r²SCAN run on Zr₂AuAg (P4mm) finished: lattice constant a = 3.512 Å, lattice constant c = 6.466 Å, density = 10.15 g/cm³, mean distance to the nearest neighbour = 2.903 Å, shortest distance between two atoms = 2.885 Å
HSE06 run on Zn₂HfGeO₆ (R3) finished: formation energy = -2.19 eV per atom
r2SCAN+SOC run on SrPt₃P (C2/m) finished: density of states within about 0.4 eV of the Fermi level = 0.395 states/eV per atom
r²SCAN run on Nb₅Cu₄Si₄ (I4/m), Pd atom occupying a Cu lattice site, 1-in-12 replacement finished: substitution energy = -0.40 eV
rVV10 run on 1T-NbTe2 (P-3m1), sheet, 1 layer finished: work function = 4.76 eV
HSE06 run on Ti₂Pd₂Ag, slab cut parallel to the (100) plane, thickness: approx. 15 Å, indexing: ordered cell, substitution: Ni for outermost Pd finished: density of states within about 0.2 eV of the Fermi level = 0.444 states/eV per atom, spin polarisation near the Fermi level = 4.88 %, largest spin moment on one atom = 1.107 μB
HISS run on Y₂CuS₂Te₂O₁₄ (P-1) (remark: doubtful) finished: calculated widest gap near the Fermi level = 5.191 eV
MACE-MPA-0 (machine-learned potential) run on Mn₂NiAl₃ (P4/mmm), (1 0 1) surface plane, film thickness 8.0 Å finished: surface energy = 1.99 J/m²
LDA run on GeSi₁₃ (R3m) finished: calculated widest gap near the Fermi level = 0.433 eV, calculated gap between filled and empty levels = 0.433 eV
r²SCAN run on W₅Ag, slab cut parallel to the (010) plane, film thickness ~14 Å, {100}-oriented with respect to the parent cubic axes, Re in place of the outermost W finished: work function = 4.42 eV
r²SCAN run on Sc₆Cu₅Zn (Cmmm), Hf atom occupying a Sc lattice site (next to 7 Cu, 6 Sc and 1 Zn), 1-in-18 replacement finished: substitution energy = 0.43 eV
PBEsol run on Ir₂Pt (I4/mmm), (1 0 0) surface plane, film thickness 8.2 Å finished: work function = 5.22 eV